First-principles data

DFT-PBEsol run on Q³ α-cristobalite SiO2(101) surface (4.9 SiOH nm⁻²), band of the torsion of OH bonded to Si (mixed with the bend of OH bonded to Si; one mode per cell) at the reacting site after the step O-HfI3* + NH3 → O-HfI2(NH2)* + HI (earlier: HfI4 binds at O-H and loses I as HI), cell covering 1.6 square nanometres (remark: not checked against measurements; another conformer than in r2SCAN+rVV10; the product may have lower forms) finished: infrared intensity (per cell, field normal to the surface) = 0.5 km/mol